Y5Ir4Si10 in P4/mbm was studied in DFT-r2SCAN, where its plasma energy equals 2.87 eV, its square root of the mean-square Fermi velocity equals 3.96 ×10⁵ m/s, its ρ·λ equals 25.3 ×10⁻¹⁶ Ω m², its minimum plasma frequency equals 2.02 eV, its max. plasma freq. equals 4.07 eV and its best-axis ρλ equals 13.3 ×10⁻¹⁶ Ω m². Within DFT-r2SCAN, Ti3Ru4Zn in P4/mmm is found to have a plasma energy of 4.69 eV, a square root of the mean-square Fermi velocity of 5.03 ×10⁵ m/s, a ρ·λ of 12.2 ×10⁻¹⁶ Ω m², a minimum plasma frequency of 4.52 eV, a max. plasma freq. of 4.78 eV and a best-axis ρλ of 12.2 ×10⁻¹⁶ Ω m². Within DFT-r2SCAN, CaRhIr2Al4 in R-3m is found to have a plasma energy of 3.46 eV, a square root of the mean-square Fermi velocity of 7.92 ×10⁵ m/s, a ρ·λ of 34.8 ×10⁻¹⁶ Ω m², a minimum plasma frequency of 1.28 eV, a max. plasma freq. of 4.14 eV and a best-axis ρλ of 24.9 ×10⁻¹⁶ Ω m². Within DFT-r2SCAN, La2Cu3InGe4 in P-4m2 is found to have a plasma energy of 2.76 eV, a square root of the mean-square Fermi velocity of 5.81 ×10⁵ m/s, a ρ·λ of 43.5 ×10⁻¹⁶ Ω m², a minimum plasma frequency of 1.41 eV, a max. plasma freq. of 3.23 eV and a best-axis ρλ of 32.8 ×10⁻¹⁶ Ω m². YMgZnGa in F-43m was studied in DFT-r2SCAN, where its plasma energy equals 4.35 eV, its square root of the mean-square Fermi velocity equals 7.93 ×10⁵ m/s and its ρ·λ equals 21.4 ×10⁻¹⁶ Ω m². Within DFT-r2SCAN, V3MoGa2C2 in P3m1 is found to have a plasma energy of 3.84 eV, a square root of the mean-square Fermi velocity of 3.66 ×10⁵ m/s, a ρ·λ of 13.3 ×10⁻¹⁶ Ω m², a minimum plasma frequency of 1.82 eV, a max. plasma freq. of 4.52 eV and a best-axis ρλ of 9.93 ×10⁻¹⁶ Ω m². Within DFT-r2SCAN, Sr3Ni2Ga9 in Immm is found to have a plasma energy of 3.60 eV, a square root of the mean-square Fermi velocity of 4.83 ×10⁵ m/s, a ρ·λ of 19.6 ×10⁻¹⁶ Ω m², a minimum plasma frequency of 2.60 eV, a max. plasma freq. of 4.36 eV and a best-axis ρλ of 14.0 ×10⁻¹⁶ Ω m². Within DFT-r2SCAN, Fe5Al3 in Im-3m is found to have a plasma energy of 5.03 eV, a square root of the mean-square Fermi velocity of 3.81 ×10⁵ m/s, a ρ·λ of 9.58 ×10⁻¹⁶ Ω m² and a spin polarization of the current of 56 %. Within DFT-r2SCAN, Ca2Ir3ZnGe4 in P-4m2 is found to have a plasma energy of 4.35 eV, a square root of the mean-square Fermi velocity of 4.95 ×10⁵ m/s, a ρ·λ of 13.8 ×10⁻¹⁶ Ω m², a minimum plasma frequency of 2.80 eV, a max. plasma freq. of 4.94 eV and a best-axis ρλ of 10.7 ×10⁻¹⁶ Ω m². CaMg3Pd in Cmmm was studied in DFT-r2SCAN, where its plasma energy equals 5.32 eV, its square root of the mean-square Fermi velocity equals 6.87 ×10⁵ m/s, its ρ·λ equals 12.9 ×10⁻¹⁶ Ω m², its minimum plasma frequency equals 4.82 eV, its max. plasma freq. equals 5.59 eV and its best-axis ρλ equals 11.6 ×10⁻¹⁶ Ω m². Within DFT-r2SCAN, Li4Rh2TlIn in P-4m2 is found to have a plasma energy of 5.86 eV, a square root of the mean-square Fermi velocity of 7.73 ×10⁵ m/s, a ρ·λ of 11.4 ×10⁻¹⁶ Ω m², a minimum plasma frequency of 5.79 eV, a max. plasma freq. of 5.89 eV and a best-axis ρλ of 11.2 ×10⁻¹⁶ Ω m². K4Ce3AgS8 in R-3m was studied in r2SCAN+rVV10, where its plasma energy equals 0.13 eV, its square root of the mean-square Fermi velocity equals 0.11 ×10⁵ m/s, its ρ·λ equals 382 ×10⁻¹⁶ Ω m², its minimum plasma frequency equals 0.02 eV, its max. plasma freq. equals 0.16 eV and its best-axis ρλ equals 258 ×10⁻¹⁶ Ω m².